Calculated properties

GaIn4P3Sb2 (R3m) ((11-20) biaxial strain, ε∥ = -4.5%, ε⊥ = 0) was studied in WC, where its theoretical band gap equals 0.00 eV. Within SevenNet-0 (machine-learned potential), NbTaP2 (Imm2) (Imm2 configuration, 33% heteroatomic pairs) is found to have an enthalpy of formation of -0.93 eV per atom. Within MACE-MPA-0 (machine-learned potential), CeAsO (P4/nmm) is found to have a lowest Γ-point phonon frequency excluding acoustic modes (imaginary reported as negative) of 75.79 cm-1. A 2D sheet of GaIn5Se6 (both in-plane lattice constants changed by +4.8%) was studied in LDA, where its E_vac − E_CBM equals 5.06 eV. Within r²SCAN, cubic mercuric fluoride is found to have a G_Hill of 19.75 GPa, a Young's modulus (Voigt–Reuss–Hill average) of 55.74 GPa, an elastic stiffness coefficient c11 of 156.4 GPa, an elastic stiffness coefficient c12 of 79.00 GPa and an elastic stiffness coefficient c44 of 12.14 GPa. Within PW91, cubic BaTiO3 (Pm-3m) (+2.25% shear strain between [001] and [110]) is found to have a strain energy per atom of 2.501 meV per atom and a τ of 2.747 GPa. Within revPBE, CoMnSe (F-43m) (at the lattice parameters of MnCoTe) is found to have a net magnetic moment μ of 1.33 Bohr magnetons per atom. Within r²SCAN0, Pb5Se3Te2 (C2/m) ((0001) biaxial strain, ε∥ = -2.4%, ε⊥ = 0) is found to have a theoretical band gap of 1.34 eV.